| formula | theory | largest phonon frequency in the Brillouin zone [1/cm] | highest Γ-point LO phonon wavenumber [1/cm] | mean vibrational frequency [1/cm] | θD (from mean phonon frequency) [K] | largest gap in the phonon spectrum [1/cm] | vibrational zero-point energy [meV atom⁻¹] |
|---|---|---|---|---|---|---|---|
| α-MnO4S | r²SCAN+U | 1250 | 1250 | 484 | 929 | 302 | 90.0 |